formula & case & method & remark & result \\
\hline
freestanding Hf0.5Zr0.5O2 membrane with (011) faces and 8 cation layers, derived from the polar oIII polymorph (Pca2_1) & polar axis c, Hf and Zr in alternate planes, with 3 × (O replaced by 2 F) on each face per 37 Å² cell & LDA on r2SCAN+rVV10 geometries & not checked against measurements; includes the effect of the field from its faces' net charge; rough, as the bare film leaves this phase & ΔE per O → 2 F exchange vs. the bare slab (HF in, H2O out, negative if favorable) -1.802 eV \\
reaction of [Al(H2O)6]³⁺ with C5H8NO2⁻ in water to give [Al(C5H9NO2)(OH)(H2O)4]²⁺ and H2O & ligand, in any protonation state: L-prolinate & ωB97M-V/SMD//B3LYP-D4 with no outer waters & this method missed its lab check; the method's mean absolute error on like measurements is 8.1 log units & log10 of the stability constant at 25 °C 19.8; standard-state reaction Gibbs free energy (25 °C) -112.9 kJ/mol \\